crystal & case & method & remark & result \\
\hline
Ta at an W site in a-Ni$_{55}$W$_{45}$ & unweighted average over sites & DFT (r2SCAN) & not checked against measurements; a learned potential made the glass; only 1 site gave a value; sites were chosen for an easy hop of the host's atom & impurity–vacancy binding energy with a neighboring V_W (positive values mean attraction) 0.12 eV; activation barrier for a jump into an adjacent vacant W site 0.65 eV \\
Ge at an W site in a-Ta$_{40}$W$_{35}$Si$_{25}$ & unweighted average over sites & DFT (r2SCAN) & not checked against measurements; a learned potential made the glass; only 1 site gave a value; sites were chosen for an easy hop of the host's atom & impurity–vacancy binding energy with a neighboring V_W (positive values mean attraction) 0.30 eV; activation barrier for a jump into an adjacent vacant W site 1.26 eV; E$_a$(vacancy hop) − E$_a$(W self-hop), from barrier difference minus vacancy binding -1.81 eV \\
Si on W's site in amorphous WN & mean over sites & DFT (r2SCAN) & not checked against measurements; a learned potential made the glass; only 1 site gave a value; sites were chosen for an easy hop of the host's atom & impurity–vacancy binding energy with a neighboring V_W (positive values mean attraction) -0.37 eV; E$_a$(vacancy hop) − E$_a$(W self-hop), from barrier difference minus vacancy binding -1.02 eV \\
Ru at an W site in a-W$_{39}$Si$_{23}$N$_{38}$ & unweighted average over sites & RPBE on r²SCAN geometries & not checked against measurements; a learned potential made the glass; some hops differ from the host atom's; sites were chosen for an easy hop of the host's atom & impurity–vacancy binding energy with a neighboring V_W (positive values mean attraction) 0.16 eV \\
P at an W site in a-W$_{50}$Si$_{20}$N$_{30}$ & unweighted average over sites & PBEsol on r²SCAN geometries & not checked against measurements; a learned potential made the glass; some hops differ from the host atom's; some hops don't start from their lowest state; only 2 sites gave a value; sites were chosen for an easy hop of the host's atom & impurity–vacancy binding energy with a neighboring V_W (positive values mean attraction) 0.48 eV; E$_a$(vacancy hop) − E$_a$(W self-hop), from barrier difference minus vacancy binding -0.72 eV \\
La at an W site in a-W$_{50}$Si$_{20}$N$_{30}$ & unweighted average over sites & PBEsol on r²SCAN geometries & not checked against measurements; a learned potential made the glass; the glass settled further at some sites; some hops differ from the host atom's; sites were chosen for an easy hop of the host's atom & impurity–vacancy binding energy with a neighboring V_W (positive values mean attraction) 1.90 eV \\
Ge at an W site in a-W$_4$N & unweighted average over sites & PBEsol on r²SCAN geometries & not checked against measurements; a learned potential made the glass; sites were chosen for an easy hop of the host's atom & impurity–vacancy binding energy with a neighboring V_W (positive values mean attraction) 0.25 eV; activation barrier for a jump into an adjacent vacant W site 0.36 eV; E$_a$(vacancy hop) − E$_a$(W self-hop), from barrier difference minus vacancy binding -0.63 eV \\
Sb at an W site in a-W$_{64}$B$_{20}$N$_{16}$ & unweighted average over sites & DFT (r2SCAN) & not checked against measurements; a learned potential made the glass; some hops don't start from their lowest state; some hops differ from the host atom's; only 2 sites gave a value; sites were chosen for an easy hop of the host's atom & impurity–vacancy binding energy with a neighboring V_W (positive values mean attraction) 0.95 eV \\
Nb at an W site in a-WSi$_2$ & unweighted average over sites & RPBE on r²SCAN geometries & not checked against measurements; a learned potential made the glass; sites were chosen for an easy hop of the host's atom & impurity–vacancy binding energy with a neighboring V_W (positive values mean attraction) -0.08 eV; activation barrier for a jump into an adjacent vacant W site 1.60 eV; E$_a$(vacancy hop) − E$_a$(W self-hop), from barrier difference minus vacancy binding -0.56 eV \\
Pd at an W site in a-W$_{64}$B$_{20}$N$_{16}$ & unweighted average over sites & PBEsol on r²SCAN geometries & not checked against measurements; a learned potential made the glass; sites were chosen for an easy hop of the host's atom & impurity–vacancy binding energy with a neighboring V_W (positive values mean attraction) 0.31 eV; activation barrier for a jump into an adjacent vacant W site 0.32 eV; E$_a$(vacancy hop) − E$_a$(W self-hop), from barrier difference minus vacancy binding -0.73 eV \\